Calculated properties

HLE17 gives Ti6PtSn2 (space group P-62m) a density of states within about 0.4 eV of the Fermi energy of 1.332 states/eV per atom.
HSE gives Hf at the Cu position (HfCu) in Cu2Al3 (space group P-3m1) (1 in 12) a density of states within about 0.4 eV of the Fermi energy of 0.219 states/eV per atom.
GGA-PBEsol predicts that a neutral B vacancy (next to 2 B, 4 Fe and 4 Ni) in FeNi3B2 (space group C2) (36-atom cell) has a density of states within about 0.4 eV of the Fermi energy of 0.722 states/eV per atom, an electron spin polarization in an energy window around EF of -24.33 %, a total spin magnetic moment of the cell of 14.87 Bohr magnetons and a max. atomic spin moment ms of 2.233 Bohr magnetons.
HISS predicts that Ba8Pt3Pd2 (space group C2/m) has a density of states within about 0.4 eV of the Fermi energy of 0.442 states/eV per atom.
GGA-PBEsol gives Ni at the Sn position (NiSn) in A15 Nb3Sn (1 in 8) a density of states within about 0.4 eV of the Fermi energy of 1.160 states/eV per atom.
rMS-RPBEl gives a neutral Sb-on-Se antisite (site 1 of 2) in Y6Ge2SbSe3 (space group P-1) (36-atom cell) a density of states within about 0.4 eV of the Fermi energy of 0.182 states/eV per atom.
r²SCAN predicts that Ba3NiRu2Ir3As6 (space group F222) has a density of states within about 0.4 eV of the Fermi energy of 0.544 states/eV per atom.
r²SCAN gives LaB2C6 (space group P6/mmm) a density of states within about 0.4 eV of the Fermi energy of 0.198 states/eV per atom.
r²SCAN predicts that a neutral Zr interstitial in Zr6MnIn2 (space group P-62m) (27-atom cell) has a density of states within about 0.4 eV of the Fermi energy of 0.936 states/eV per atom.
HSE gives a neutral Sn-site vacancy (VSn) in PdCuSn4 (space group Fmmm) (24-atom cell) a density of states within about 0.4 eV of the Fermi energy of 0.357 states/eV per atom.
HSE12s predicts that Zn at the Ni position (ZnNi) in SrNi4Cu8 (space group C2/m) (1 in 8) has a density of states within about 0.4 eV of the Fermi energy of 0.301 states/eV per atom.
r²SCAN predicts that Zn substituting for Pd (site 1 of 3) in Sr2Pd4CuGa3 (space group P-4m2) (25% Zn) has a density of states within about 0.4 eV of the Fermi energy of 0.432 states/eV per atom.